Within DFT (LDA), InAl₂GaSb₄ [I4̄, #82] is found to have an orientationally averaged effective hole mass (harmonic average) of 0.114 m₀, a Hill shear modulus of 29.24 GPa, a Hill-averaged Young's modulus of 74.39 GPa, a max. Γ phonon freq. (computed cell) of 328.5 cm⁻¹, a formation energy referenced to the I4̄2m phases of InAl₃Sb₄ and InGa₃Sb₄ of 2.804 meV atom⁻¹ and a Voigt-Reuss-Hill Poisson ratio ν_VRH of 0.272. Ba₃Mg₂Cu₂Bi₄ [P3̄m1, #164] was studied in hybrid DFT (HSE06), where its calculated direct band gap equals 0.448 eV. Within hybrid DFT (HSE06), PtPbBiO₆ [P312, #149] (biaxially strained by -1.2% in the (0001) plane) is found to have a DOS within ~0.2 eV of EF of 0.276 states/eV per atom, a strain-induced change in total energy of 3.126 meV atom⁻¹ and a mean in-plane stress σ∥ (positive = tensile) of -3.046 GPa. Sc₃Ru₂Cd [P4/mmm, #123] was studied in SG4, where its formation energy per atom equals -0.5 eV atom⁻¹.